Simulation summary

Q: What does rev-vdW-DF2 give for Ru(C2H5)(CO) adsorbed on Ru(10-15)?
A: The shortest adsorbate-surface Ru-Ru bond length is 2.52 Å, the shortest interfacial C–Ru bond, adsorbate C to surface Ru is 1.95 Å, the shortest interfacial H–Ru bond, adsorbate H to surface Ru is 1.98 Å, the intra-adsorbate Ru–C bond length is 2.15 Å, the intra-adsorbate C–H bond length is 1.16 Å and the intra-adsorbate C–C bond length is 1.54 Å.